According to DFT (PBEsol), 2H-Ag (-1% (11-20) biaxial strain) (remark: without LO-TO splitting) has a highest zone-center phonon of 180 cm-1. At the r2SCAN meta-GGA level, LaAu2Zn2 in #139 (remark: without LO-TO splitting) shows a highest zone-center phonon of 162 cm-1. According to PET-MAD-S 1.6+D3(BJ) (machine-learned potential), ScIn2AlN4 in #160 (+1% (0001) biaxial strain) has an energy relative to the unstrained cell of 3.388 meV/atom and a mean in-plane stress, positive in tension of 4.821 GPa. At the r2SCAN meta-GGA level, Rh4Sn3Pb5 in P-43m shows a highest zone-centre vibration of the computed cell of 154.9 cm⁻¹. At the EV93 level, Mg2ZnCdS4 in I-4 shows a mean electronic relative permittivity of 4.389, a long-wavelength refractive index (mean over directions) of 2.095 and a birefringence (extraordinary less ordinary index) of 0.010. According to DFT (PBEsol), Ru2RhNiAl4 in Pmm2 has a density of states within about 0.2 eV of the Fermi level of 0.233 states/eV per atom, a shear modulus (Hill average) of 119.0 GPa, a Young's modulus (Hill average) of 299.1 GPa, a Poisson's ratio (Hill average) of 0.256, a longitudinal speed of sound in a polycrystal of 6.899 km/s and a transverse speed of sound in a polycrystal of 3.950 km/s. At the Stillinger-Weber (force field) level, Zn4SeS2Te in #8 shows a volume of 22.9 Å³/atom. At the r2SCAN meta-GGA level, CoIn2SnBi in #156 shows a calculated band gap of 0.00 eV. At the r2SCAN meta-GGA level, In5GaP5As in P3m1 (-2% biaxial strain in the (11-20) plane) shows a volume of 24.6 Å³/atom. According to PET-OMat-S (machine-learned potential), TaVIr2O8 in #71 has a volume of 11.3 Å³/atom. According to rev-vdW-DF2, GePb5C2 in #160 has a density of states within about 0.2 eV of the Fermi level of 0.307 states/eV per atom. At the DFT (PBEsol) level, Ru7Co in #225 (remark: without LO-TO splitting) shows a highest zone-center phonon of 218 cm-1. At the PET-OMat-S (machine-learned potential) level, MoRu2Co in P4/mmm shows a formation energy of 0.01 eV/atom. According to LDA (VWN), tetragonal KNbO3 (uniaxial strain ∥ [001]: +2%) has a calculated smallest direct gap of 2.458 eV. According to r2SCAN+rVV10, L12 PtNi3 ((001) plane strained biaxially by +1.5%, remaining dimensions unchanged) has a calculated band gap of 0.00 eV. According to DFT (PBEsol), Pt2InSn in #123 (at the lattice parameters of Rh2InSn) has a resistivity times mean free path, ρλ (in the basal plane) of 10.81 10⁻¹⁶ Ω m² and a resistivity times mean free path, ρλ (along c) of 8.962 10⁻¹⁶ Ω m².